Calculated properties

## BGaO₆Sn₂ (Pc)
r2SCAN+rVV10 results
calculated energy gap: 1.4 eV

## rock-salt magnesium polonide
r2SCAN+rVV10 results
shear elastic modulus: 30 GPa
Young modulus: 73 GPa

## W-Co-Be compound WCoBe (Cmcm)
DFT (r2SCAN) results
magnetic moment: 0.6 μB/atom

## yttrium zirconium oxide Y₂ZrO₅ (Pnma)
DFT (r2SCAN) results
density: 6.15 g/cm3
signed distance to the hull of all other phases (positive above): 30 meV atom⁻¹
E_coh: 7.34 eV/atom

## TiV2O6 (Pmn21)
r2SCAN+U results
largest local moment: 0.79 μB
spontaneous magnetization: 0.26 T
energy of the lowest non-ferromagnetic order relative to the ferromagnetic state: 7 meV per magnetic atom

## titanium germanide Ti₅Ge₄ (Pnma)
DFT (r2SCAN) results
cell volume per atom: 16 A^3/atom

## vanadium molybdenum oxide V₂MoO₇ (Cm)
r2SCAN+U+rVV10 results
cell volume per atom: 12 A^3/atom

## manganese titanium nitride Mn₃TiN₃ (P4/mmm)
DFT (r2SCAN) results
cell volume per atom: 10 A^3/atom

## V-Mn-In-Ga compound V₉Mn₁₂InGa₂ (I4/mmm), (001) slab
DFT (r2SCAN) results
surface energy: 1.8 J/m²

## iron chromium ruthenium oxide Fe₂CrRuO₆ (R3)
r2SCAN+U results
density: 5.87 g/cm3
signed distance to the hull of all other phases (positive above): 72 meV atom⁻¹

## rubidium samarium antimonide Rb₃SmSb₂ (Ibam)
mBJ results
remark: 4f levels left out
calculated offset of the smallest direct gap above Eg from the modified Becke–Johnson (mBJ) potential: 0.06 eV

## CrGa4Ge (I4/m)
DFT (r2SCAN) results
largest local moment: 2.07 μB
spontaneous magnetization: 0.00 T
absolute DOS spin polarization at EF: 0.00 %
energy of the lowest non-ferromagnetic order relative to the ferromagnetic state: -117 meV per magnetic atom

## Ti-Mo-In compound TiMo₂In (Fm3̄m)
DFT (r2SCAN) results
cell volume per atom: 17 A^3/atom

## CrMn₂S₆Sb (Cm)
r2SCAN+U+rVV10 results
density: 3.95 g/cm3
signed distance to the hull of all other phases (positive above): 58 meV atom⁻¹
total density of states (TDOS) at EF: 0.16 per eV per atom

## Bi₂SbSe₃ (P3̄m1)
r2SCAN+D4 results
cell volume per atom: 30 A^3/atom

## strontium magnesium vanadium fluoride SrMgVF₆ (C2/c)
r2SCAN+U results
calculated smallest direct band-gap energy Eg,dir: 2.88 eV

## CrNbO5 (P1)
r2SCAN+U+rVV10 results
remark: the magnetic order is undecided
largest local moment: 2.29 μB
spontaneous magnetization: 0.00 T
energy of the lowest non-ferromagnetic order relative to the ferromagnetic state: -1 meV per magnetic atom

## manganese gold niobium sulfide MnAuNbS₄ (P3m1)
HSE06+D3 results
remark: the magnetic order is undecided
magnetic moment: 0.0 μB/atom

## Zr2O4(CO2) (P-1)
r2SCAN+rVV10 results
calculated energy gap: 4.7 eV

## Mn-Fe compound MnFe₈ (I4/mmm)
DFT (r2SCAN) results
energy lowering from the most stable collinear to a spiral spin structure: 0.0 meV per magnetic atom
relative reduction in the energy cost of a spin twist due to competing magnetic couplings: 45 %
angle away from parallel or antiparallel alignment for the spiral's nearest rotating spins: 0.00 °
turn angle per unit length of the magnetic spiral: 0 ° per nm

## Fe3Ge (Pm-3m), (111) surface
r2SCAN+rVV10 results
surface energy: 2.1 J/m²

## GeO₇Ru₂ (Pnna)
r2SCAN+rVV10 results
magnetic moment: 0.0 μB/atom

## gallium aluminum arsenide Ga₆AlAs₇ (I4̄m2)
a photovoltaic cell's simulation (drift-diffusion, with HSE06's gap and AMSET on r2SCAN's bands) results
photovoltaic efficiency η in sunlight: 19.7 %
FF under sunlight: 79 %
short-circuit current per unit incident power under solar illumination: 303 mA/W
open-circuit voltage under solar illumination: 0.82 V

## CoPd3Se4 (P42/m)
DFT (r2SCAN) results
density: 7.39 g/cm3
signed distance to the hull of all other phases (positive above): 82 meV atom⁻¹
E_coh: 3.68 eV/atom

## Li-Ba-Sr-Bi compound Li₃Ba₂SrBi₃ (P6₃/mcm)
r2SCAN+rVV10 results
K0: 31 GPa

## iron gold fluoride FeAuF₅ (C2/c)
r2SCAN+rVV10 results
magnetic moment: 0.6 μB/atom

## I₇ScTe (R3̄)
r2SCAN+rVV10 results
cell volume per atom: 40 A^3/atom

## platinum germanide Pt₃Ge₂ (Cmcm)
the RPA on formation and cohesion (on r2SCAN's orbitals) results
RPA formation energy: -0.41 eV/atom
RPA cohesive energy: 5.30 eV/atom

## zinc titanium telluride Zn₂TiTe₄ (Cm)
r2SCAN+rVV10 results
magnetic moment: 0.0 μB/atom

## AuGeNbO₅ (P2₁/c)
DFT (r2SCAN) results
enthalpy of formation: -1.9 eV/atom

## mercury nickel titanium oxide HgNiTi₂O₆ (R3̄), start: HSE06
DFT (HSE06) results
HSE06 starting-point band gap for G0W0: 3.48 eV

## BeLiN₈Sc₅V₂ (P3m1), double counting: fixed, bands: r2scan, kelvin: 600
r2SCAN+DMFT at 600 K with a fixed double counting results
minimum of the magnetic-ion character at the VBM and at the CBM (DMFT, 0 if gapless or if the gap is set by a wide band): 0.00 %